Q: What does HSE06+SOC give for electrons as charge carriers in Mg2Y3Sb3O14 (R-3m, no. 166)?
A: The Seebeck coefficient at 900 K (doping 1e+18 per cm³) is -521 μV/K, the Seebeck coefficient at 900 K (doping 1e+19 per cm³) is -325 μV/K and the Seebeck coefficient at 900 K (doping 1e+20 per cm³) is -146 μV/K.

Q: What does r2SCAN+SOC give for U2Cs2O7 (C2/m, no. 12) (remark: The undoped crystal's own electrons and holes change the coefficient by 10 μV/K or more up to 10¹⁸ per cm³ at 900 K, and the second set's often at heavier doping and lower temperature too. Those values hang on the gap, and on giving electrons and holes the same relaxation time. r2SCAN usually makes a gap too narrow. HSE06 gives these bands a gap of 2.96 eV)?
A: The undoped Seebeck coefficient (best conducting, 900 K) is 212 μV/K, the undoped Seebeck coefficient (second, 900 K) is 14 μV/K and the undoped Seebeck coefficient (third, 900 K) is 886 μV/K.

Task: estimate the r²SCAN result for IrS2 (Pnma) (at 300 K).
Answer: median speed (heat carriers along the best direction) 2.2 km/s and median lifetime (heat carriers along the best direction) 34 ps

Task: estimate the r2SCAN+SOC result for electrons as charge carriers in half-Heusler BiCoZr (remark: The undoped crystal's own electrons and holes change the coefficient by 10 μV/K or more up to 10¹⁹ per cm³ at 900 K, and the second set's often at heavier doping and lower temperature too. Those values hang on the gap, and on giving electrons and holes the same relaxation time. HSE06 gives these bands a gap of 1.24 eV).
Answer: highest power factor over relaxation time (300 K) 22 ×10¹⁰ W/(m K² s), highest power factor over relaxation time (600 K) 60 ×10¹⁰ W/(m K² s) and highest power factor over relaxation time (900 K) 95 ×10¹⁰ W/(m K² s)

Q: What does HSE06+SOC give for mobile holes (h⁺) in CaGe4O9 (C2, no. 5) (remark: The holes are so heavy that they may hop rather than move in bands, which the calculation assumes)?
A: The Seebeck coefficient at 900 K (doping 1e+18 per cm³) is 877 μV/K, the Seebeck coefficient at 900 K (doping 1e+19 per cm³) is 679 μV/K, the Seebeck coefficient at 900 K (doping 1e+20 per cm³) is 481 μV/K and the Seebeck coefficient at 900 K (doping 1e+21 per cm³) is 282 μV/K.

Q: What does r²SCAN give for WNa6P4 (P6_3mc, no. 186)?
A: The highest phonon frequency is 435 cm-1, the mean phonon frequency is 186 cm-1, the Debye temperature of the mean phonon frequency is 356 K, the widest phonon gap is 136 cm-1, the zero point energy is 34.5 meV/atom and the isochoric specific heat at 298 K is 0.569 J/(g K).

Task: estimate the r2SCAN+SOC result for electrons as charge carriers in chalcopyrite AlCuSe2.
Answer: highest power factor over relaxation time (300 K) 1.6 ×10¹⁰ W/(m K² s), highest power factor over relaxation time (600 K) 4.4 ×10¹⁰ W/(m K² s) and highest power factor over relaxation time (900 K) 13 ×10¹⁰ W/(m K² s)

Task: estimate the r²SCAN result for Rh6CaAs4 (P-6m2, no. 187) (remark: without LO-TO splitting).
Answer: highest zone-center phonon 266 cm⁻¹